zirconium rhodium germanide (ZrRhGe) [Pnma] by r2SCAN -> formation energy per atom -1.0 eV/atom
TiCoSb(100) on top of monoclinic Ga2O3(100) by r²SCAN+rVV10 -> separation work 0.987 J/m2, shortest distance across the interface 1.94 angstrom, dipole-induced potential shift at the interface -0.552 eV
In(101) on top of Sc5Si3(10-10) by r²SCAN+rVV10 -> separation work 2.20 J/m2, shortest distance across the interface 2.68 angstrom, CPD 0.790 eV
NaHoS2(10-14) on top of TaON(111) by r²SCAN+rVV10 -> separation work 0.820 J/m2, shortest distance across the interface 2.25 angstrom, dipole-induced potential shift at the interface -0.590 eV
I-42d ZnSnSb2(101) on P42/mnm SnO2(110), fit 2 by r²SCAN+rVV10 -> separation work 1.03 J/m2, shortest distance across the interface 1.92 angstrom, dipole-induced potential shift at the interface -1.49 eV
P63/mmc Cr2AlC(0001) on P-6m2 InSe(0001), fit 2 by r²SCAN+rVV10 (remark: this method failed a lab check: work of separation) -> separation work 1.72 J/m2
R-3m YOF(0001) on F-43m BP(110), fit 3 by r²SCAN+rVV10 -> separation work 0.408 J/m2, shortest distance across the interface 1.48 angstrom, dipole-induced potential shift at the interface -1.10 eV
BiRe on amorphous ZrO2 by r2SCAN (remark: a learned potential made the glass) -> work function of the metal surface exposed by separating the interface 3.96 eV, unrelaxed W_sep 0.144 J/m2
Ta(110) on AlF3(11−20) (rhombohedral trifluoride structure) by r²SCAN+rVV10 with HSE06 band edges -> electron Schottky barrier 3.45 eV
β-(Al0.375Ga0.625)2O3/β-AlGaO3 heterojunction, (001) orientation, at the in-plane lattice constant of β-AlGaO3 by a dielectric-dependent hybrid + SOC -> conduction band offset (β-AlGaO3 relative to β-(Al0.375Ga0.625)2O3) 0.281 eV, theoretical band gap Eg of β-(Al0.375Ga0.625)2O3 5.99 eV, theoretical band gap Eg of β-AlGaO3 6.35 eV
I4/mmm In(110) on Cmcm HfGe2(010) by r²SCAN+rVV10 -> separation work 1.68 J/m2, shortest distance across the interface 2.82 angstrom, CPD 0.195 eV
P63/mmc Ti2InN(0001) on Pnma SrCaSn(100) by r²SCAN+rVV10 -> shortest distance across the interface 2.80 angstrom, dipole-induced potential shift at the interface 2.66 eV
NbP(103) on top of Lu2O3(110) by r²SCAN+rVV10 (remark: this method failed a lab check: work of separation) -> separation work 1.39 J/m2
Ni3Mo on a SiO2 substrate by r2SCAN (remark: a learned potential made the glass) -> metal gate effective work function 4.38 eV, work function of the metal surface exposed by separating the interface 4.49 eV, unrelaxed W_sep 0.749 J/m2
ZnTe(110) on top of NaBr(100) by r²SCAN+rVV10 -> separation work 0.218 J/m2, shortest distance across the interface 2.78 angstrom, dipole-induced potential shift at the interface 0.753 eV
BiTeI/Bi2Te3 heterobilayer by HSE06 with r²SCAN's spin-orbit shift -> theoretical band gap Eg of BiTeI 1.17 eV